When the Na (110)/CoSi₂ (110) (fluorite type) interface is calculated with r²SCAN+rVV10, the W_sep is 1.56 J/m2, the metal–substrate work of adhesion W_a (not exceeding 2σ_metal) is 0.53 J/m2, the equilibrium contact angle is 0 degrees and the equilibrium interface separation d_eq is 2.16 Å.

We ran r²SCAN+rVV10 on the GeSb₂Te₄ (0001)/Sb₂Te₂Se (0001) interface and found that its W_sep is 0.33 J/m2, its minimum distance across the interface d_min is 3.93 Å and its interface dipole (ID) is 0.00 eV.

We ran r²SCAN+rVV10 on the YSe (100)/cubic ZnS (110) interface (remark: this method failed a lab check: work of separation) and found that its W_sep is 0.80 J/m2.

When the Cu₁₅Si₄ (100)/TaNi₂ (001) interface is calculated with r²SCAN+rVV10, the W_sep is 3.88 J/m2, the minimum distance across the interface d_min is 2.15 Å and the contact potential difference Φ(Cu₁₅Si₄) − Φ(TaNi₂) is -0.47 eV.

When P6/mmm YSi2(10-10) on Fm-3m TaC(100) is calculated with r²SCAN+rVV10, the W_sep is 1.47 J/m2, the minimum distance across the interface d_min is 1.87 Å and the contact potential difference Φ(YSi₂) − Φ(TaC) is 1.00 eV.

When the FePd (100)/AcH₂ (111) interface is calculated with r²SCAN+rVV10, the W_sep is 2.71 J/m2, the minimum distance across the interface d_min is 1.75 Å and the contact potential difference Φ(FePd) − Φ(AcH₂) is 1.87 eV.

When the Cu (111)/LaB₆ (111) (calcium hexaboride type) interface is calculated with r²SCAN+rVV10, the W_sep is 2.03 J/m2, the metal–substrate work of adhesion W_a (not exceeding 2σ_metal) is 2.03 J/m2, the equilibrium contact angle is 84 degrees and the equilibrium interface separation d_eq is 1.84 Å.

We ran r²SCAN+rVV10 on the AgInSe₂ (110)/ZnSnAs₂ (110) interface and found that its W_sep is 1.22 J/m2, its closest atomic contact across the interface is 2.51 Å and its interfacial dipole step Δ_dip is 0.22 eV.

We ran r²SCAN+rVV10 on the ScAlN₂ (010) [wurtzite (10-10)]/RbAlF₄ (001) interface and found that its W_sep is 0.38 J/m2, its minimum distance across the interface d_min is 2.77 Å and its interface dipole (ID) is 1.56 eV.

We ran r²SCAN+rVV10 on the NbP (101)/monoclinic MoTe₂ (001) interface and found that its W_sep is 0.69 J/m2, its minimum distance across the interface d_min is 2.77 Å and its contact potential difference Φ(NbP) − Φ(MoTe₂) is -0.24 eV.

When the rhombohedral MoS₂ (0001)/FeSe₂ (001) interface is calculated with r²SCAN+rVV10, the W_sep is 0.33 J/m2, the minimum distance across the interface d_min is 3.16 Å and the interface dipole (ID) is 0.15 eV.

We ran r²SCAN+rVV10 on the TiW (110) [bcc (110)]/MgGeP₂ (110) interface (remark: this method failed a lab check: work of separation) and found that its W_sep is 3.12 J/m2.

We ran r²SCAN+rVV10 on the BaPd (010)/LaYO₃ (100) interface (remark: this method failed a lab check: work of separation) and found that its W_sep is 0.75 J/m2.

We ran r²SCAN+rVV10 on the YScO₃ (100)/HfGeTe₄ (010) interface and found that its W_sep is 0.40 J/m2, its minimum distance across the interface d_min is 2.54 Å and its interface dipole (ID) is -0.31 eV.

When the CdSnP₂ (110)/hexagonal MoS₂ (0001) interface is calculated with r²SCAN+rVV10, the W_sep is 0.26 J/m2, the minimum distance across the interface d_min is 3.13 Å and the interface dipole (ID) is -0.07 eV.

We ran r²SCAN+rVV10 on the MgF₂ (110)/BaAu₂P₄ (011) interface and found that its W_sep is 0.54 J/m2, its minimum distance across the interface d_min is 2.46 Å and its interface dipole (ID) is 0.21 eV.

When La(111) on Ta2C(0001) (anti-CdI2 structure) is calculated with r²SCAN+rVV10, the W_sep is 2.89 J/m2, the metal–substrate work of adhesion W_a (not exceeding 2σ_metal) is 1.70 J/m2, the equilibrium contact angle is 0 degrees and the equilibrium interface separation d_eq is 2.81 Å.

When the NiSb (101̄1)/MnPt (001) interface is calculated with r²SCAN+rVV10, the W_sep is 3.27 J/m2, the minimum distance across the interface d_min is 2.56 Å and the contact potential difference Φ(NiSb) − Φ(MnPt) is -0.71 eV.

When the PtSi (101)/Ga₂Te₅ (100) interface is calculated with r²SCAN+rVV10 (remark: this method failed a lab check: work of separation), the W_sep is 1.10 J/m2.

We ran r²SCAN+rVV10 on the body-centered cubic W (111)/Sn₂S₃ (001) interface (remark: this method failed a lab check: work of separation) and found that its W_sep is 2.46 J/m2.

We ran r²SCAN+rVV10 on Cmc21 Ag2GeS3(110) on F-43m GaSb(110) and found that its W_sep is 0.86 J/m2, its minimum distance across the interface d_min is 2.30 Å and its interface dipole (ID) is 0.58 eV.

We ran r²SCAN+rVV10 on the RuAl (110)/Mo-terminated Mo₃Si (110) (A15 type) interface and found that its W_sep is 4.39 J/m2, its metal–substrate work of adhesion W_a (not exceeding 2σ_metal) is 4.39 J/m2, its equilibrium contact angle is 51 degrees and its equilibrium interface separation d_eq is 1.85 Å.

When the Pt₂Ge (101̄0)/MgGeO₃ (110) interface is calculated with r²SCAN+rVV10 (remark: this method failed a lab check: work of separation), the W_sep is 0.83 J/m2.

We ran r²SCAN+rVV10 on the TiB₂ (0001)/SrCO₃ (001) interface (remark: this method failed a lab check: work of separation) and found that its W_sep is 1.82 J/m2.